Q: What does DFT-PBE give for Li2PtH4 [I4/mmm]?
A: The formation energy per atom is -0.47 eV atom⁻¹.

Q: What does DFT (r2SCAN) give for orthorhombic ordered Hf<sub>0.5</sub>Zr<sub>0.5</sub>H<sub>2</sub> [#74] (remark: doubtful: the cells may differ in a second way, such as a distortion that only some of them made, so their differences needn't come from the stated change)?
A: The formation energy per atom is -0.59 eV atom⁻¹.